Computed values

Compound & Space group & Functional & Optical dielectric constant (real part, 633 nm) & Optical dielectric constant (imaginary part, 633 nm) \\
\hline
orthorhombic Sc$_{7}$Ir$_{2}$Se$_{2}$ & Imm2 & r2SCAN meta-GGA & 1.6 & 13 \\
tetragonal VFe$_{6}$Sn & P4/mmm & r2SCAN meta-GGA & 1.8 & 22 \\